Simulation summary

* ordered Na1.5Li0.5ZnS2 (Imm2), +0.8% uniaxial strain along [100]: MACE-MPA-0 (machine-learned potential) elastic strain energy 0.300 meV per atom, axial stress under uniaxial loading (tensile positive) 0.563 GPa
* α-cristobalite silicon(IV) oxide, +2% biaxial strain in the (110) plane: Tersoff (force field) elastic strain energy 2.677 meV per atom, mean in-plane stress σ∥ (positive = tensile) 1.425 GPa
* Ti3VAl2C2 (P3m1), -1% biaxial strain in the (0001) plane: MACE-MPA-0 (machine-learned potential) elastic strain energy 2.886 meV per atom, mean in-plane stress σ∥ (positive = tensile) -3.529 GPa
* In2Ga3As5 (Imm2), -0.8% biaxial strain in the (001) plane: PET-OMAD-S (machine-learned potential) elastic strain energy 0.840 meV per atom, mean in-plane stress σ∥ (positive = tensile) -0.675 GPa
* selenious anhydride (Pmc21), +2% biaxial strain in the (001) plane: PET-OMAD-S+D3(BJ) (machine-learned potential) elastic strain energy 2.771 meV per atom, mean in-plane stress σ∥ (positive = tensile) 1.620 GPa
* Tl3NbS2Se2 (Fmm2), -2.4% biaxial strain in the (001) plane: PBEsol elastic strain energy 6.368 meV per atom, mean in-plane stress σ∥ (positive = tensile) -1.471 GPa
* PtPdNi2Si4 (Pm), -1% biaxial strain in the (100) plane: CHGNet 0.3.0 (machine-learned potential) elastic strain energy 1.187 meV per atom, mean in-plane stress σ∥ (positive = tensile) -1.400 GPa
* Ga2AlBP4 (Pm), -4.5% biaxial strain in the (001) plane: GFN1-xTB (tight binding) elastic strain energy 43.43 meV per atom, mean in-plane stress σ∥ (positive = tensile) -8.259 GPa
* Hf2ZrTiO8 (C222), +1% biaxial strain in the (001) plane: r2SCAN elastic strain energy 1.627 meV per atom, mean in-plane stress σ∥ (positive = tensile) 1.936 GPa
* Pb4SnS3Te2 (I4mm), -2% uniaxial strain along [110]: PET-MAD-S 1.6 (machine-learned potential) elastic strain energy 4.419 meV per atom, axial stress under uniaxial loading (tensile positive) -2.392 GPa
* NbMoTe4, two-dimensional crystal, -0.5% biaxial strain in its plane: PET-MAD-S 1.6 (machine-learned potential) elastic strain energy 0.450 meV per atom, average in-plane stress (tensile positive) -0.380 N/m
* CoBrCl, two-dimensional crystal, +1.5% biaxial strain in its plane: MACE-MPA-0 (machine-learned potential) elastic strain energy 3.031 meV per atom, average in-plane stress (tensile positive) 0.813 N/m
* A15 V3Si (Pm-3n), -2% biaxial strain in the (111) plane: PET-OMat-S (machine-learned potential) elastic strain energy 11.09 meV per atom, mean in-plane stress σ∥ (positive = tensile) -7.129 GPa
* AuCu3Sn4 (P-6m2), +1.8% shear strain between [1-100] and [0001]: PET-OMAD-S (machine-learned potential) elastic strain energy 0.859 meV per atom, shear component of the stress tensor 0.778 GPa
* TaWMo (Fmm2), -1.6% biaxial strain in the (001) plane: PET-OMat-S (machine-learned potential) elastic strain energy 9.761 meV per atom, mean in-plane stress σ∥ (positive = tensile) -6.066 GPa
* greenockite (cadmium(II) sulfide), +1.5% biaxial strain in the (0001) plane, other dimensions held: Stillinger-Weber (force field) elastic strain energy 5.215 meV per atom, mean in-plane stress σ∥ (positive = tensile) 2.183 GPa
* Pb2Zn3P2O2 (I4/mmm), -2.4% uniaxial strain along [100]: PBE+D3(BJ) elastic strain energy 3.693 meV per atom, axial stress under uniaxial loading (tensile positive) -3.025 GPa
* ordered Zr0.5Ti0.5Se2 (I-4m2), +3% biaxial strain in the (001) plane: LDA elastic strain energy 23.63 meV per atom, mean in-plane stress σ∥ (positive = tensile) 5.316 GPa
* ordered SrHf0.5Ti0.5O3 (P4/mmm), +1% uniaxial strain along [110]: PBEsol elastic strain energy 1.168 meV per atom, axial stress under uniaxial loading (tensile positive) 3.084 GPa
* In2Ga3P3As2 (Cm), -2.25% biaxial strain in the (100) plane, other dimensions held: PBE elastic strain energy 12.69 meV per atom, mean in-plane stress σ∥ (positive = tensile) -3.836 GPa
* rock-salt stannous sulfide (Fm-3m), +2% biaxial strain in the (001) plane: SevenNet-l3i5 (machine-learned potential) elastic strain energy 8.110 meV per atom, mean in-plane stress σ∥ (positive = tensile) 2.492 GPa
* ordered Ba0.5Ca0.5TiO3 (P4/mmm), +3.6% shear strain between [110] and [001]: CHGNet 0.3.0 (machine-learned potential) elastic strain energy 3.241 meV per atom, shear component of the stress tensor 2.463 GPa
* Fe2PtNi (Pmmm), +3% biaxial strain in the (001) plane, other dimensions held: SevenNet-0 (machine-learned potential) elastic strain energy 16.61 meV per atom, mean in-plane stress σ∥ (positive = tensile) 6.903 GPa
* ordered AlP0.5As0.5 (P3m1), +3.6% biaxial strain in the (0001) plane, other dimensions held: PET-MAD-S 1.6 (machine-learned potential) elastic strain energy 30.96 meV per atom, mean in-plane stress σ∥ (positive = tensile) 5.907 GPa